DFT results

1. aqueous complex-formation reaction In(C2H4NO2)2(H2O)2⁺ + C2H4NO2⁻ = In(C2H4NO2)3⁰ + 2 H2O, ligand, in any protonation state: glycinate: ωB97M-V/SMD//B3LYP-D4 with no outer waters (remark: this method missed its lab check; the method's mean absolute error on like measurements is 9.3 log units) decadic logarithm of the complexation constant at 25 °C 14.9, standard Gibbs free energy of reaction at 25 °C -85.1 kJ mol⁻¹
2. ordered Ga0.25Al0.75P (space group P-43m), Si_i center, ordered alloy: r2SCAN with HSE06 band edges (remark: a lower state may be missing; a charge may not be stable) ε(0/-) − Ev 2.24 eV, Ec − ε(0/-) 0.07 eV
3. β-Si3N4(0001) with 6.0 NH2 and 6.0 NH per nm², band of the symmetric N-H stretch of weakly hydrogen-bonded NH2 bonded to Hf and Si (one mode per cell) at the reacting site after the step N-Hf(NH2)(NEtMe)2* + NH3 → N-Hf(NH2)2(NEtMe)* + HNEtMe (earlier: Hf(NEtMe)4 binds at N-H and loses NEtMe as HNEtMe, then NH3 replaces the grafted group's NEtMe with NH2, releasing HNEtMe), 1.5 nm² cell: PBEsol (remark: such values missed their lab check in r2SCAN+rVV10; the product may have lower forms) harmonic frequency 3362 cm-1
4. H-passivated Ge(111) (one H per top-layer Ge), recoil ejection of H from the surface, T = 0 K, cell area A = 1.25 nm², E_recoil = 3.255 eV, outward and ⊥ surface, outermost H bound to 1 surface Ge, single trajectory: r2SCAN molecular dynamics peak pull-back force F_max(H) 2.66 eV/Å, outward normal displacement of H at peak force 0.53 Å, angle between the flight direction and the surface normal as the H comes clear 0 deg, lateral KE of the ejected H as it comes clear 0.00 eV, Ek(slab) when the H gets clear of the surface 0.02 eV, maximum slab-atom displacement d_max as the H clears the surface 0.03 Å
5. monoclinic ZrO2 (space group P21/c), Ca on Zr's site next to N on O's site, charge +2, spin 1/2, on the O site with 3 Zr at a mean 2.09 Å, about C1 symmetry, nucleus: Ca with 6 O at 2.17 to 2.37 Å and 1 N at 2.94 Å, part of the defect, 2.94 Å from the atom with the most spin: HSE06 (remark: the isotropic part lacks core polarization) smallest-magnitude principal value of the ⁴³Ca hyperfine tensor 0.15 MHz, intermediate-magnitude principal value of the ⁴³Ca hyperfine tensor 0.65 MHz, largest-magnitude principal value of the ⁴³Ca hyperfine tensor 0.67 MHz
6. wurtzite AlN (space group P63mc), Au_Al center, total magnetic moment 2 μB for q = 0 and 1 μB for q = -1: HSE06 ε(0/-) − Ev 1.99 eV, Ec − ε(0/-) 3.61 eV
7. the reaction CH2CCH* → CH2C* + CH* on Al-terminated Ni2Al3(10-11): RPBE//rev-vdW-DF2 (remark: a much lower path may exist) activation barrier relative to the adsorbed reactant 2.02 eV
8. CCHN* dissociation to CHC* + N* on the CoSi2(110) surface exposing both Co and Si: optB88-vdW//rev-vdW-DF2 (remark: not checked against measurements) energy of reaction with all species adsorbed separately 0.61 eV
9. reaction MoCp2Cl2* → Mo(cyclo[CCHCHCHCH])CpCl2* + H* on Mo(110) precovered with 1.7 (Cp) per nm², lateral cell area: 1.75 nm²: harmonic transition-state theory on optB88-vdW//rev-vdW-DF2 (remark: the same calculation in rev-vdW-DF2 missed its lab check on clean surfaces' barriers; the barrier may be too low, as DFT didn't follow the whole path; any barrier to entering the layer is left out; may be too fast, as any rise to the separated fragments isn't counted) log10 of the reactive sticking probability at 300 °C, assuming no blocking by the layer 0.0
10. CF2 adsorbed on hydroxylated α-Al2O3(0001), with 5.1 terminal OH and 5.1 bridging OH per nm², coverage 0.73 per nm², reacted: CHF2 (with H from the surface, on O): rev-vdW-DF2//r2SCAN+rVV10 (remark: not checked against measurements; other products may be lower) adsorption energy of the reacted state relative to the gas-phase molecule (negative if exothermic) -3.02 eV
11. interstitial oxygen in amorphous indium gallium zinc oxide (In:Ga:Zn = 3:1:2), site hosting a peroxo group at defect charge 0, one O having Zn and In neighbors at 1.93 and 2.44 Å respectively, its partner three In at 2.27, 2.31 and 2.32 Å: DD-PBE0 (remark: a learned potential made the glass; not checked against measurements, and a related check on crystals missed; one site in one model; includes a lasting rearrangement of the glass) Ec − ε(0/2-) 1.42 eV, ε(0/2-) − Ev 1.67 eV
12. amorphous mixed oxide of indium, gallium and zinc in the atomic proportions 2:3:1, O atom (bonded to 1 In, 1 Ga and 1 Zn; 3.05 Å from the defect) at an O vacancy holding one H (charge -1; as H on metal; the missing O was bonded to 1 In, 2 Ga and 1 Zn; nearest metals In at 1.6 Å, Ga at 2.0 Å, Ga at 2.1 Å, Zn at 2.7 Å and Ga at 3.5 Å): r²SCAN (remark: such values missed their lab check; a learned potential made the glass; it may ionize in a larger cell; metals trap two of the electrons, and in HSE06 such forms are almost never as stable as charge +1) NQCC C_Q for ¹⁷O 4.61 MHz, quadrupolar asymmetry parameter ηQ 0.10